Calculated properties

hydroxylated wurtzite ZnO(0001) surface with 5.6 OH per nm² in bridge sites, surface O atom (bonded to 2 H and Zn; donating an H bond to F, donating an H bond to O; 0.6 Å above the adsorbate-free surface's top heavy atom) beside reacted ClF3 (split into ClF2 (on O and Zn) and F (on Zn)), at a coverage of 0.92/nm²
functional: r2SCAN ΔSCF on r2SCAN+rVV10 geometries
remark: its lab check passed, but had no case like this; the slab has an unscreened polarization field; the slab's own field lowers the top's lines by roughly 0.2 eV against the substrate's; other products may be lower
core-level O 1s binding energy (from the vacuum level of the adsorbate-free surface, calibrated to one measured line): 536.33 eV
core-level O 1s binding-energy shift (relative to the substrate's own line): 3.05 eV
initial-state part of the O 1s shift (relative to the substrate's own line): 1.13 eV

amorphous oxide of In and Ga in the atomic ratio 3:1, O atom (bonded to 2 In and 1 Ga; 3.57 Å from the defect) at an O vacancy (charge +2; the missing O was bonded to 3 In and 1 Ga; nearest metals In at 1.9 Å, In at 2.2 Å, Ga at 2.4 Å, In at 2.6 Å and In at 3.3 Å)
functional: DFT (r2SCAN)
remark: not checked against measurements; a learned potential made the glass; without the cell's charged background, about 0.2 eV higher per unit of positive charge; with the core hole its sign may differ
initial-state O 1s binding-energy shift (relative to its element's mean in the defect-free film): 0.10 eV
initial-state O 1s binding-energy shift (relative to the same atom without the defect): 0.20 eV

amorphous oxide of In and Ga in the atomic ratio 1:2, In atom (bonded to 5 O; 3.82 Å from the defect) at an O vacancy holding one H (charge +1; as H on metal; the missing O was bonded to 3 In and 1 Ga; nearest metals Ga at 1.9 Å, In at 2.1 Å, In at 2.3 Å, In at 2.7 Å and In at 3.6 Å)
functional: DFT (r2SCAN)
remark: such values missed their lab check, which had only other elements; a learned potential made the glass
quadrupole coupling C_Q of ¹¹⁵In: -64 MHz
field-gradient asymmetry η: 0.80

ferroelectric orthorhombic hafnium oxide, N–F complex (N_{O}–F_{O}), charge -1, spin 1/2, on the O site with 3 Hf at a mean 2.10 Å and the O site with 4 Hf at a mean 2.18 Å, about C1 symmetry, nucleus: Hf with 7 O at 2.04 to 2.24 Å, 3.37 Å from the atom with the most spin
functional: DD-PBE0 on HSE06 geometries
remark: this charge is never the stable one; the electron may be partly the host's own
net spin on the atom (in its Voronoi cell): 0.020 electrons

gaseous Hf(vinyl)Cl3, name: trichloro(vinyl)hafnium
functional: binary-encounter-Bethe (BEB) theory on G0W0 levels//ωB97X-D3(BJ)
remark: not checked against measurements
electron-impact ionization rate coefficient (Maxwellian electrons, kT = 2 eV): 3.6e-16 m³/s
electron-impact ionization rate coefficient (Maxwellian electrons, kT = 3 eV): 3.5e-15 m³/s
electron-impact ionization rate coefficient (Maxwellian electrons, kT = 5 eV): 2.6e-14 m³/s
electron-impact ionization rate coefficient (Maxwellian electrons, kT = 10 eV): 1.4e-13 m³/s

silicon diffusion along the Σ=5 (001) twist boundary of face-centred cubic Al
functional: DFT-PBEsol
remark: the same calculation in r2SCAN missed its lab check
activation energy including any defect formation (along [310]): 0.93 eV
activation energy including any defect formation (along [-130]): 0.81 eV
activation energy in the easiest direction minus the bulk's: -0.47 eV
activation energy in the easiest direction minus the bulk's, plus the segregation energy: -0.66 eV

low-cristobalite SiO2(101) carrying 4.9 single (Q³) SiOH groups per 100 Å², reaction Si-O-H* + AlMe3 → Si-O-AlMe2* + CH4 (next cycle's ligand exchange; following O-H* + SiCl4 → O-SiCl3* + HCl and then O-SiCl3* + H2O → O-SiCl2(OH)* + HCl and then O-SiCl2(OH)* + H2O → O-SiCl(OH)2* + HCl and then O-SiCl(OH)2* + H2O → O-Si(OH)3* + HCl; the grafted Si is bonded to one O of the surface), periodic cell with a 1.63 nm² cross section
functional: r2SCAN+rVV10
remark: this method missed its lab check on barriers
activation barrier (from the adsorbed state): 0.54 eV
transition-state energy (relative to the separated reactants): -0.71 eV
reverse barrier (from the adsorbed products): 1.58 eV

molybdenum (space group Im-3m, cubic), ordered alloy formed by replacing 1 out of every 16 Mo atoms with Ge, Mo15Ge cell in Pm-3m, no net charge, uniaxial-stress tension in [100], other stress components zero
functional: DFT (r2SCAN)
true tensile stress (at 1% tensile strain): 3.32 GPa
true tensile stress (at 2.5% tensile strain): 7.95 GPa
true tensile stress (at 5% tensile strain): 14.7 GPa
true tensile stress (at 7.5% tensile strain): 20.0 GPa
true tensile stress (at 10% tensile strain): 23.8 GPa
true tensile stress (at 12.5% tensile strain): 25.5 GPa

Co(Me-amd)2 adsorbed on Al/Co-terminated CoAl(110), Me-amd: N,N'-dimethylacetamidinate
functional: detailed balance with unit sticking on rev-vdW-DF2
remark: this method missed its lab check on binding energies
log10 of the desorption rate constant in s⁻¹ (400 °C): -2.8

CO on Al-terminated NiAl(100)
functional: rev-vdW-DF2
shortest bond from adsorbate C to surface Al: 1.96 Å
shortest bond from adsorbate C to surface Ni: 2.17 Å
shortest bond from adsorbate O to surface Al: 1.91 Å
C-O bond length within the adsorbate: 1.48 Å

alpha-Al2O3 (space group R-3c), Ca on Al's site next to Cl on O's site, charge 0, atom: Cl with 3 Al at 2.13 to 2.24 Å, 1 Ca at 2.49 Å and 5 O at 2.70 to 2.73 Å, part of the defect
functional: r2SCAN ΔSCF
remark: such values missed their lab check, which had only other elements
core-level Cl 2p binding-energy shift (relative to Cl on O's site at charge +1): -0.82 eV
initial-state part of the Cl 2p shift (relative to Cl on O's site at charge +1): -0.85 eV
final-state (screening) part of the Cl 2p shift (relative to Cl on O's site at charge +1): 0.03 eV

adsorbed Zn monomer on clean TaN(100) (cubic, distorted), unreacted with the surface
functional: RPBE
remark: the same calculation in r2SCAN+rVV10 missed its lab check; a soft, vacancy-free slab, unlike the real crystal
binding energy against the free atom (positive if bound): 0.15 eV

amorphous In-Ga-Zn-O (In:Ga:Zn = 1:4:1), O atom (bonded to 3 Ga; 1.93 Å from the defect) at an O vacancy holding two H (charge +2; as one H on metal and a hydroxyl; the missing O was bonded to 2 Ga and 1 Zn; nearest metals Ga at 1.8 Å, Ga at 1.9 Å, Zn at 2.6 Å, Ga at 2.9 Å and Ga at 3.7 Å)
functional: LAK on r2SCAN geometries
remark: such values missed their lab check; a learned potential made the glass
quadrupole coupling C_Q of ¹⁷O: 4.75 MHz

zinc blende gallium phosphide, O–O complex (O_{P}–O_{P}), charge +2, C2v symmetry, local vibrational mode: the 3rd highest of 6 found about its light atoms, shared by the defect's O and O
functional: DFT (r2SCAN)
remark: may lie within the host's longitudinal optical band
isotope shift of the harmonic wavenumber (¹⁸O in place of ¹⁶O at both of the defect's O): -16.8 cm-1

substitutional Ir at the Mo site 4.1 Å below the Si-terminated Mo3Si(110) surface
functional: BEEF-vdW on rescaled rev-vdW-DF2 geometries
remark: the same calculation in rev-vdW-DF2 missed its lab check on pure metals
substitution energy (Ir taken from solid Ir, Mo returned to solid Mo): 0.71 eV

rutile GeO2 (space group P42/mnm), Cl on O's site next to a vacancy of O, in the lowest form on its migration path
functional: DFT (r2SCAN)
remark: not checked against measurements
relaxation volume (charge +1, Fermi level at the valence band top): 6.6 Å³
relaxation volume (charge +1, Fermi level at the conduction band bottom): 14.8 Å³

SiC (space group F-43m), Si vacancy at the C core of the Lomer edge dislocation, Burgers vector 1/2⟨110⟩, line along ⟨110⟩, glide plane (001), core structure: 5/7 ring, one defect per 12.3 Å of line
functional: DFT (r2SCAN)
remark: this method missed its lab check in Si; the crystal between the cell's cores is strongly sheared; a neighbour fills the vacancy at the core or in the bulk
binding energy to the dislocation (positive if they attract, Fermi level 0.34 eV above the valence band): 2.36 eV
binding energy to the dislocation (positive if they attract, Fermi level 1.66 eV above the valence band): 3.39 eV

(2×1)-reconstructed Si0.5Ge0.5(100) with each dimer atom capped by a single H, surface Si atom (bonded to H, Si and Ge, and to Cl of the adsorbate; 0.1 Å below the adsorbate-free surface's top heavy atom) beside reacted InCl3 (inserted into a surface Ge-Si bond), at a coverage of 0.82/nm²
functional: PBEsol ΔSCF on r2SCAN+rVV10 geometries
remark: its lab check passed, but had no case like this; one random arrangement of the alloy; other products may be lower
core-level Si 2p3/2 binding energy (from the vacuum level of the adsorbate-free surface, calibrated to one measured line): 105.12 eV
core-level Si 2p3/2 binding-energy shift (relative to the substrate's own line): 1.04 eV

Hf(NH2)(HF)F* → Hf(NH2)F* + HF* on Hf/N-terminated HfN(100)
functional: rev-vdW-DF2
remark: this method missed its lab check; freeing the products takes more than this barrier; a reactant or product has no intact minimum
activation barrier from the adsorbed reactant: 0.23 eV

reaction SiCl4* → SiCl3* + Cl* on Si-terminated PtSi(011) (axes b < a < c) precovered with 3.8 PF3 per nm², simulation cell of 1.58 nm² in the surface plane
functional: RPBE//rev-vdW-DF2
remark: the layer has a lower arrangement that the search missed; the barrier may be too high, as the path starts above the reactants' lowest state; the surface itself rearranges; the layer rearranges into a higher form than its reference, and a lower one may exist; it binds differently on the clean surface
energy of the transition state less that on the clean surface, both relative to the gas: 1.41 eV

amorphous oxide of Ga and Zn in the atomic ratio 1:2, Zn atom (bonded to 4 O; 3.49 Å from the defect) at an O vacancy holding one H (charge +1; as H on metal; the missing O was bonded to 1 Ga and 2 Zn; nearest metals Ga at 1.7 Å, Zn at 2.0 Å, Zn at 2.1 Å, Ga at 3.0 Å and Zn at 3.4 Å)
functional: DFT (r2SCAN)
remark: such values missed their lab check; a learned potential made the glass
quadrupole coupling C_Q of ⁶⁷Zn: 22.6 MHz
field-gradient asymmetry η: 0.60

an antiparallel bilayer of CdBr2 sliding from AbC AcB to AbC BaC stacking, sites lettered from the bottom, anions in capitals
functional: DFT (LDA)
remark: not checked against measurements; the LDA lacks long-range dispersion
interlayer binding energy: 7.56 meV/Å²

Si0.75Ge0.25(001)/SiO2 heterostructure with the Si0.75Ge0.25 epitaxially strained to Si, Si atom (bonded to 4 Si at 2.34 to 2.62 Å; 2.1 Å from the defect's centre; 3.4 Å into the Si0.75Ge0.25 from the interface) at a Ge vacancy (charge -1; spin moment 1 μB; 2.1 Å into the Si0.75Ge0.25 from the interface) in a stack
functional: PBEsol ΔSCF on HSE06 geometries
remark: atoms' shifts narrowly missed their lab check; one small model of the interface; the alloy is an ordered stand-in; the mean of any spin-split line; the frozen core made Si's shifts 12% too large in test molecules
core-level Si 2p binding-energy shift (relative to the same atom without the defect): -0.77 eV

5-atom palladium cluster on the (111) surface of silver, lowest-energy isomer identified, without surface reaction
functional: r2SCAN+rVV10
remark: this method missed its lab check; rests on an intact structure that is metastable against reacting with the surface
binding energy per atom against isolated adatoms (positive if bound): 0.55 eV
energy to detach one atom as an isolated adatom: 0.81 eV
binding energy per atom against free atoms (positive if bound): 3.61 eV
energy to split into adsorbed clusters of 3 and 2 atoms: 1.14 eV

gallium antimonide (space group F-43m, cubic), Sb primary knock-on atom (PKA), 17.2 eV transferred to an atom coordinated to 4 Ga, single event, 144 atoms per cell, 0 K, initial momentum along [-0.08 -1 -0.75], 33° off the direction to a bonded atom, Sb lying 4.3 Å downrange at a lateral offset of 0.7 Å
functional: HSE06 on r2SCAN geometries
remark: not checked against measurements
energy stored in the relaxed damage: 4.39 eV

Ga-doped wurtzite CdSe (P6₃mc) with 6.25% of the Cd sites replaced by Ga (1.1×10²¹ cm⁻³), non-SOC calculation, ordered array of charge-neutral dopants, undoped r2SCAN+rVV10 cell parameters
functional: HSE06 on r2SCAN geometries
remark: this method missed its lab check
theoretical change in the band gap on doping (between the host-like band edges): -0.375 eV

wurtzite gallium nitride, Mn–Cd complex (Mn_{Ga}–Cd_{Ga}), charge +1, spin 1, about Cs symmetry, nucleus: Ga with 4 N at 1.92 to 2.02 Å, 3.19 Å from the atom with the most spin, mean of 2 alike
functional: hybrid DFT (HSE06)
quadrupole coupling eQVzz/h of ⁶⁹Ga: 23.6 MHz
field-gradient asymmetry η: 0.20
net spin on the atom (in its Voronoi cell): 0.008 electrons
net s spin on the atom (in its PAW sphere): 0.003 electrons
net p spin on the atom (in its PAW sphere): 0.006 electrons

8-formula-unit CaTiO3 perovskite supercell with 1 Na substituted for Ca and 1 F for O, lowest in energy of the configurations tested, no applied stress, space group Pm, referred to pseudocubic axes a ≤ b ≤ c
functional: DFT (LDA)
remark: not checked against measurements; the perovskite cell's tilts and polarity may come from its cation order; includes local shifts around the defects
mean polar displacement of Ti along a: 0.020 Å
mean polar displacement of Ti along b: 0.000 Å
mean polar displacement of Ti along c: 0.069 Å

polar o-phase (Pca21) ZrO2 (001) film with 6 layers of metal ions and vacuum on both sides, polarization along c, 1×2 surface cell, positive and negative polar surfaces bearing 2 OH⁻ and 2 H⁺ respectively, La-doped (2 on Zr sites, with 1 O vacancy, per 53 Å² cell), dopants in the surface cation layer on the positive side
functional: r2SCAN+rVV10
remark: not checked against measurements; sensitive to the arrangement of H; the k-mesh can miss a band edge
ionisation energy (polarization's positive face): 6.09 eV
ionisation energy (polarization's negative face): 5.49 eV
electron affinity (polarization's positive face): 2.29 eV
electron affinity (polarization's negative face): 1.69 eV
theoretical band gap (counting any surface states): 3.8 eV

indium gallium zinc oxide (space group R3m, rhombohedral), substitutional Pt impurity at the In site (Pt_{In}), ordered model, q = +1, n_def = 1×10²⁰ cm⁻³, without phonon-carrier scattering
functional: PBEsol (partly with r2SCAN force constants) + T-matrix and Boltzmann transport
remark: the same calculation in r2SCAN missed its lab check on dopants that give free carriers; the defect's scattering is probably a little low; the real, disordered material conducts heat much less well
lattice thermal conductivity at 300 K (along c): 15.6 W/(m K)

interstitial Cl in amorphous In-Ga-Zn oxide (In:Ga:Zn = 3:2:1), at a site where it rests at charge -1 as a chloride ion, with Cl bonded to In at 2.48 Å, In at 2.60 Å, In at 2.77 Å, Fermi level at the conduction band minimum, against ½Cl2
functional: hybrid DFT (HSE06)
remark: a learned potential made the glass; not checked against measurements; one site in one model
formation energy (charge -1): -0.49 eV

gas-phase dissociation ScH(OiPr)2⁺ (rearranged) → ScH(OiPr)⁺ + OiPr
functional: ωB97M-V//ωB97X-D3(BJ)
remark: not checked against measurements
dissociation energy at 0 K: 3.72 eV